Computed values

Crystal	Symmetry	System	Theory	Result
Zn2Y (BaZnFe6O11)	-	-	r2SCAN+U	electric field gradient Vzz at Ba 3.55 ×10²¹ V/m²; EFG asymmetry parameter η at the Ba site 0.00; size of the Ba NMR quadrupolar coupling CQ 20.2 MHz; position of the highest-frequency peak in the barium NQR spectrum 10.1 MHz; electric field gradient Vzz at Zn 1.52 ×10²¹ V/m²; EFG asymmetry parameter η at the Zn site 0.00
CeB2C2	P4/mbm	-	DFT-r2SCAN	unscreened free-electron (Drude) plasma energy 3.26 eV; ħω of the lowest plasmon 17.68 eV; solar-weighted absorptance of an optically thick sample 57 %; visible transmittance T_vis at a film thickness of 10 nm 53 %; mean imaginary part of the interband dielectric function from 800 to 2500 nm 16
Cu2PdAlSe4	I-42m	-	DFT-r2SCAN	visible transmittance T_vis at a film thickness of 10 nm 87 %; bandwidth of hyperbolic dispersion 0.00 eV; mean imaginary part of the interband dielectric function from 800 to 2500 nm 19
BaRhPt2In4	R-3m	-	DFT-r2SCAN	bandwidth of hyperbolic dispersion 0.00 eV; mean imaginary part of the interband dielectric function from 800 to 2500 nm 28
Zn2MnO4	P4322	-	DFT-HSE06	calculated energy band gap 3.3 eV
TiFe4Al3	P4/mmm	-	DFT-r2SCAN	plasma energy ħω_p 2.59 eV; r.m.s. Fermi speed 2.75 ×10⁵ m/s; λ × ρ0 21.9 ×10⁻¹⁶ Ω m²; smallest intraband plasma frequency 2.50 eV; Drude plasma energy (maximum over directions) 2.64 eV; ρ × λ (best axis) 20.6 ×10⁻¹⁶ Ω m²
La2NiIr4P3	P-4m2	-	DFT-r2SCAN	DOS at the Fermi level (SOC included) 0.32 per eV per atom; cohesive energy Ec including the spin-orbit interaction 5.77 eV per atom
NiRuRhPt	I-4m2	99Ru Mössbauer effect	DFT-r2SCAN	Ru Mössbauer isomer shift with respect to ruthenium metal -0.19 mm/s; nuclear quadrupole coupling constant of ruthenium -0.03 mm/s; electric field gradient Vzz at Ru -0.41 ×10²¹ V/m²; EFG asymmetry parameter η at the Ru site 0.08
Hf4NbRh3	Pmmm	-	DFT-r2SCAN	real dielectric function ε1(633 nm) -5.0; imaginary part of the dielectric function at 633 nm 20
Ac2SeS2	P-3m1	-	r2SCAN+rVV10	electron density-of-states effective mass 1.2 m₀; effective density of states for electrons at T = 300 K 3.3e+19 cm^-3; energy offset of the second conduction band from the first 1.02 eV; hole eff. mass 0.70 m₀; density-of-states mass md* for holes 0.68 m₀; effective density of states for holes at T = 300 K 1.4e+19 cm^-3
Mg2ZrIn	P4/mmm	-	DFT-r2SCAN	spectral reflectance R(λ) at 450 nm 46 %; spectral reflectance R(λ) at 550 nm 50 %; spectral reflectance R(λ) at 633 nm 52 %; spectral reflectance R(λ) at 650 nm 52 %
Sc4RhCu2Ag	R-3m	-	DFT-r2SCAN	spectral position of the reflectivity minimum 440 nm; dip reflectance 31 %